gas-phase ligand exchange Ru(CH3)Cp(CO)2 + Zn(C2H5)2 → Ru(C2H5)Cp(CO)2 + Zn(C2H5)(CH3) / ωB97M-V//ωB97X-D3(BJ) (remark: not checked against measurements; DFT didn't confirm the whole path; a lower saddle may exist; part of the path wasn't followed, so the barrier may be higher) / enthalpy of the singlet transition state relative to the separated reactants at 298 K: 168.3 kJ mol⁻¹
gas-phase reaction between NiCl$_2$ and GeH$_3$ yielding NiCl and GeH$_3$Cl by abstraction / PW6B95-D3(BJ)//ωB97X-D3(BJ) (remark: the same calculation in ωB97M-V missed its lab check on activation energies) / transition-state enthalpy at 298 K relative to the separated reactants, doublet path, step 1 of 2: -155.5 kJ mol⁻¹
gas-phase oxidative addition Pt(CH3)2(cod) + SiH2Cl2 → Pt(SiH2Cl)(CH3)2(cod)Cl, cod: 1,5-cyclooctadiene / PBE0-D3(BJ)//ωB97X-D3(BJ) (remark: the same calculation in ωB97M-V missed its lab check on activation energies; part of the path wasn't followed, so the barrier may be higher) / enthalpy of the singlet transition state relative to the separated reactants at 298 K: 87.9 kJ mol⁻¹
gas-phase oxidative addition Rh(EtCp) + H2S → RhH(EtCp)(SH) / ωB97M-V//ωB97X-D3(BJ) (remark: this method missed its lab check on activation energies) / enthalpy change from the isolated reactants to the transition state of step 2 of 2 on the S = 1 surface at 298 K: -77.4 kJ mol⁻¹
gas-phase ligand exchange MoO2I2 + Al(N(CH3)2)3 → MoO2(N(CH3)2)I + Al(N(CH3)2)2I / ωB97M-V//ωB97X-D3(BJ) (remark: not checked against measurements) / 298 K enthalpy of the transition structure for elementary step 2 of 2 on the singlet PES relative to infinitely separated reactants: -108.5 kJ mol⁻¹
the gas-phase ligand exchange Rh(Me-amd)(CO)2 + SiH3N(CH3)2 → Rh(N(CH3)2)(CO)2 + SiH3N(C(CH3)(NCH3))(CH3), Me-amd: N,N'-dimethylacetamidinate / PBE0-D3(BJ)//ωB97X-D3(BJ) (remark: not checked against measurements) / 298 K enthalpy of the transition structure for elementary step 1 of 2 on the singlet PES relative to infinitely separated reactants: 17.2 kJ mol⁻¹
gas-phase ligand exchange Pt(CH$_3$)$_2$(cod) + SiH$_2$Cl$_2$ ⟶ PtH(CH$_3$)(cod) + SiHCl$_2$CH$_3$, cod: 1,5-cyclooctadiene / r²SCAN-D4//ωB97X-D3(BJ) (remark: not checked against measurements; part of the path wasn't followed, so the barrier may be higher) / 298 K enthalpy of the transition structure for elementary step 2 of 2 on the singlet PES relative to infinitely separated reactants: 48.7 kJ mol⁻¹
the gas-phase ligand exchange ReCl5 + Al(CH3)3 → Re(CH3)Cl4 + Al(CH3)2Cl / PW6B95-D3(BJ)//ωB97X-D3(BJ) (remark: not checked against measurements; a far lower saddle may exist; strong spin-orbit coupling is left out) / enthalpy change from the isolated reactants to the transition state of step 2 of 2 on the S = 1 surface at 298 K: -68.0 kJ mol⁻¹
gas-phase ligand exchange PtH(MeCp)(CH3)2 + AlH3 → PtH2(MeCp)(CH3) + AlH2(CH3) / PBE0-D3(BJ)//ωB97X-D3(BJ) (remark: not checked against measurements) / 298 K enthalpy of the transition structure for elementary step 2 of 2 on the singlet PES relative to infinitely separated reactants: -36.6 kJ mol⁻¹
gas-phase formation of ReHCl$_4$ and BH$_2$Cl from ReCl$_5$ and BH$_3$ via ligand exchange / PBE0-D3(BJ)//ωB97X-D3(BJ) (ωB97X-V for some structures) (remark: not checked against measurements; strong spin-orbit coupling is left out) / enthalpy change from the isolated reactants to the transition state of step 1 of 2 on the S = 1 surface at 298 K: -11.2 kJ mol⁻¹
gas-phase formation of BBr$_2$Cl and TiBrCl$_3$ from BBr$_3$ and TiCl$_4$ via ligand exchange / CCSD(T)//ωB97X-D3(BJ) (remark: not checked against measurements; its basis overbinds saddles with such heavy atoms, so the barrier is probably too low) / 298 K enthalpy of the transition structure for elementary step 2 of 2 on the singlet PES relative to infinitely separated reactants: 24.6 kJ mol⁻¹
gas-phase ligand swap Hf(N(CH$_3$)$_2$)4 + SiH$_2$Cl$_2$ → Hf(N(CH$_3$)$_2$)3Cl + SiH$_2$ClN(CH$_3$)$_2$ / PW6B95-D3(BJ)//ωB97X-D3(BJ) (remark: not checked against measurements; a far lower saddle may exist) / 298 K enthalpy of the transition structure for elementary step 2 of 2 on the singlet PES relative to infinitely separated reactants: -52.8 kJ mol⁻¹
gas-phase reaction Ru(EtCp)(dmpd) + Si(NH2)4 → Ru(EtCp)(NH2) + Si(NH2)3(CH(C(CH2)(CH3))2), second reactant: a molecular model of an amino group; surface modeled: silicon nitride; dmpd: 2,4-dimethylpentadienyl / r²SCAN-D4//ωB97X-D3(BJ) (remark: not checked against measurements; another of the model's groups binds in the highest saddle, which may lie too low) / 298 K enthalpy of the transition structure for elementary step 2 of 2 on the singlet PES relative to infinitely separated reactants: 220.5 kJ mol⁻¹
gas-phase protolysis Ru(CH2CHCH2)2(cod) + HCl → Ru(CH2CHCH2)(cod)Cl + CH3CHCH2, cod: 1,5-cyclooctadiene / ωB97M-V//ωB97X-D3(BJ) (remark: this method missed its lab check on activation energies) / 298 K enthalpy of the transition structure for elementary step 2 of 2 on the singlet PES relative to infinitely separated reactants: 65.6 kJ mol⁻¹
gas-phase ligand exchange Rh(EtCp)(CO)2 + AlCl3 → RhCl(CO)2 + Al(EtCp)Cl2 / r²SCAN-D4//ωB97X-D3(BJ) (remark: not checked against measurements) / 298 K enthalpy of the transition structure for elementary step 1 of 2 on the singlet PES relative to infinitely separated reactants: 12.2 kJ mol⁻¹
reaction of Pt(OH)F$_5$ with H$_2$O to form Pt(OH)$_2$F$_4$ and HF in the gas phase / ωB97M-V//ωB97X-D3(BJ) (remark: this method missed its lab check on activation energies; strong spin-orbit coupling is left out) / enthalpy change from the isolated reactants to the transition state of step 1 of 2 on the S = 1 surface at 298 K: 9.9 kJ mol⁻¹